Calculated properties

## amorphous IrSi, melt-quenched
DFT (PBEsol) results
remark: a learned potential made the glass
DOS at the Fermi level: 0.28 states/(eV atom)
energy above the Pnma crystal: 0.257 eV/atom

## RuAl (Pm3̄m, no. 221), Mo randomly substituted for Al, 2.8 defects per 100 lattice sites, i.e. 6% of the Al sublattice
DFT (PBEsol) results
N(EF): 0.75 states/(eV atom)

## CoSi₂ (Fm3̄m, no. 225), unsupported (111) film with a thickness of 1.23 nm, made, 12-atomic-layer slab, Si-terminated on both sides, unrelaxed spacing of 0.77 Å to the subsurface Co layer, ordered N adlayer of 8.2 atoms/nm² on the top surface
PBEsol on rescaled r2SCAN geometries results
N(EF) per atom of the conductor: 0.488 states/(eV atom)

## MoSi₂ (I4/mmm, no. 139), randomly distributed N interstitials, N_defects/N_sites = 3.2/100
LDA on PBEsol geometries results
N(EF): 0.12 states/(eV atom)

## CuAl2 (I4/mcm), randomly placed interstitial O atoms, 6.2 per 100 lattice sites
LDA on PBEsol geometries results
N(EF): 0.29 states/(eV atom)

## TaAs (I4₁md, no. 109), freestanding 0.43-nm-diameter nanowire oriented along the [110] direction, 4 atoms per unit cell, composition Ta₂As₂
RPBE on rescaled r2SCAN geometries results
N(EF): 0.600 states/(eV atom)

## NiAl (Pm-3m), free-standing 1.42 nm thick (110) film, 7 atomic layers
PBEsol on rescaled r2SCAN geometries results
N(EF): 0.491 states/(eV atom)

## Ir (Fm3̄m, no. 225), unsupported (100) film with a thickness of 1.16 nm, made, slab of 6 atomic layers, ordered Cl adlayer (6.7 atoms/nm²) on the top surface
PBEsol + non-self-consistent spin-orbit coupling on rescaled r2SCAN geometries results
N(EF) per atom of the conductor: 0.932 states/(eV atom)

## Al (Fm3̄m, no. 225), freestanding 1.98-nm-diameter nanowire oriented along the [110] direction, 55 atoms in one repeat length
PBEsol on rescaled r2SCAN geometries results
N(EF): 0.491 states/(eV atom)

## WC (P6̄m2, no. 187), Si randomly substituted for W, 5.9 defects per 100 lattice sites, i.e. 12% of the W sublattice
r2SCAN on PBEsol geometries results
remark: some light atoms bonded to each other
N(EF): 0.21 states/(eV atom)

## TiN (Fm3̄m, no. 225), unsupported (111) film with a thickness of 0.61 nm, made, 5 atomic planes thick, titanium outermost on each side
RPBE on rescaled r2SCAN geometries results
N(EF): 0.632 states/(eV atom)

## LuSi (Cmcm, no. 63), randomly distributed Lu vacancies, 6.2 defects per 100 lattice sites, i.e. 12% of the Lu sublattice
DFT (PBEsol) results
N(EF): 0.48 states/(eV atom)

## WSi₂ (I4/mmm, no. 139), freestanding 1.26-nm-diameter nanowire oriented along the [100] direction, 30 atoms per unit cell, composition W₁₀Si₂₀
PBEsol on rescaled r2SCAN geometries results
N(EF): 0.488 states/(eV atom)

## Nb (Im-3m), free-standing 0.57 nm diameter [111] nanowire, 4 atoms per repeat
PBEsol on rescaled r2SCAN geometries results
N(EF): 1.42 states/(eV atom)

## Ru (P6₃/mmc, no. 194), randomly distributed H interstitials, N_defects/N_sites = 3.1/100
LDA on PBEsol geometries results
N(EF): 0.89 states/(eV atom)

## Ag (Fm3̄m, no. 225), freestanding 1.55-nm-diameter nanowire oriented along the [100] direction, 45 atoms in one repeat length
PBEsol on rescaled r2SCAN geometries results
N(EF): 0.252 states/(eV atom)

## Re₂Al (I4/mmm, no. 139), site-exchange disorder, S_LRO = 0.74, versus 1 for the ordered crystal and 0 for random site occupancy
DFT (PBEsol) results
remark: a cell changed shape, which a film might not allow
N(EF): 0.49 states/(eV atom)
total energy per atom referenced to the perfect lattice: 0.139 eV/atom

## TiSi (Pnma, no. 62), unsupported (010) film with a thickness of 0.54 nm, made, 3-layer slab
PBEsol on rescaled r2SCAN geometries results
N(EF): 0.389 states/(eV atom)

## W (Im3̄m, no. 229), unsupported (110) film with a thickness of 0.67 nm, made, slab of 3 atomic layers, ordered O adlayer (7 atoms/nm²) on the top surface
PBEsol + non-self-consistent spin-orbit coupling on rescaled r2SCAN geometries results
N(EF) per atom of the conductor: 0.704 states/(eV atom)

## a-VSi₂, liquid-quenched
r2SCAN on PBEsol geometries results
remark: not fully relaxed; a learned potential made the glass
DOS at the Fermi level: 0.54 states/(eV atom)
energy above the P6222 crystal: 0.380 eV/atom

## NiSi₂ (Fm3̄m, no. 225), Ge randomly substituted for Si, 2.9 defects per 100 lattice sites, i.e. 4% of the Si sublattice
DFT (PBEsol) results
N(EF): 0.32 states/(eV atom)

## Rh (Fm3̄m, no. 225), freestanding 0.83-nm-diameter nanowire oriented along the [100] direction, 15 atoms in one repeat length
RPBE on rescaled r2SCAN geometries results
remark: functionals differ widely on its moments
N(EF): 2.02 states/(eV atom)

## Pd₂Si (P6̄2m, no. 189), unsupported (101̄0) film with a thickness of 0.56 nm, made, 7 atomic layers, Pd termination top and bottom, bulk-truncated d12(Pd–Si) = 0.34 Å
PBEsol on rescaled r2SCAN geometries results
N(EF): 0.281 states/(eV atom)

## PtAl (P213), free-standing 1.13 nm thick (111) film, 16 atomic layers, unlike faces with the top one Pt-terminated and cut 0.87 Å above the next Al layer
DFT (r2SCAN) results
N(EF): 0.243 states/(eV atom)